{"compound": "luzonite Ga3AlAs4", "space_group": "No. 215", "system": "Nb_Al, alloy with ordered site occupancies", "method": "DD-RSH-CAM", "luminescence band width at 300 K for capture of an electron by the defect with charge +1 [eV]": 0.19}
{"compound": "Al8SbAs7", "space_group": "No. 216", "system": "O_Sb, alloy with ordered site occupancies", "method": "DD-RSH-CAM", "remark": "a charge may not be stable; this method missed its lab check on levels", "free-to-bound emission linewidth at 300 K (hole capture in charge state 0) [eV]": 0.38}
{"compound": "Ge4Se3S", "space_group": "No. 2", "system": "Sn_S, alloy with ordered site occupancies", "method": "DD-RSH-CAM", "remark": "a lower state may be missing; a charge may not be stable", "free-to-bound emission linewidth at 300 K (hole capture in charge state -1) [eV]": 0.24}
{"compound": "MgZnO2", "space_group": "No. 26", "system": "Mn_Mg, alloy with ordered site occupancies", "method": "DD-RSH-CAM", "remark": "this method missed its lab check on levels", "luminescence band width at 300 K for capture of an electron by the defect with charge +1 [eV]": 0.87}
{"compound": "MgZnSe2", "space_group": "No. 115", "system": "Ag_Zn, alloy with ordered site occupancies", "method": "DD-RSH-CAM", "remark": "a lower state may be missing; this method missed its lab check on levels", "luminescence band width at 300 K for capture of an electron by the defect with charge 0 [eV]": 0.29}
{"compound": "wurtzite BeO", "space_group": "P63mc", "system": "K on Be's site", "method": "DD-RSH-CAM", "remark": "a lower state may be missing; this method missed its lab check on levels", "luminescence band width at 300 K for capture of an electron by the defect with charge 0 [eV]": 0.97}
{"compound": "ScAl7N8", "space_group": "No. 8", "system": "Re_Al, ordered compound, not a random alloy, Wyckoff site 2a, 4 × N at d_avg = 1.91 Å", "method": "DD-RSH-CAM", "luminescence band width at 300 K for capture of an electron by the defect with charge +2 [eV]": 0.60}
{"compound": "MgAl2O4 spinel", "space_group": "Fd-3m", "system": "interstitial Fe", "method": "HSE", "remark": "a lower state may be missing; this method missed its lab check on levels", "free-to-bound emission linewidth at 300 K (hole capture in charge state +1) [eV]": 0.79}
{"compound": "Mg3CdTe4", "space_group": "P-43m", "system": "Au on Mg's site, an ordered alloy", "method": "HSE", "luminescence band width at 300 K for capture of an electron by the defect with charge 0 [eV]": 0.27}
{"compound": "InAlP2", "space_group": "No. 115", "system": "Fe_Al", "method": "HSE", "remark": "this method missed its lab check on levels", "luminescence band width at 300 K for capture of an electron by the defect with charge 0 [eV]": 0.22}
{"compound": "zinc-blende AlP", "space_group": "F-43m", "system": "Rh on Al's site", "method": "HSE", "luminescence band width at 300 K for capture of an electron by the defect with charge +1 [eV]": 0.31}
{"compound": "rhombohedral molybdenum disulphide", "system": "C_S, site 3a, first coordination shell 3 × Mo, average site–Mo distance 2.40 Å", "method": "DD-RSH-CAM", "free-to-bound emission linewidth at 300 K (hole capture in charge state -1) [eV]": 0.23}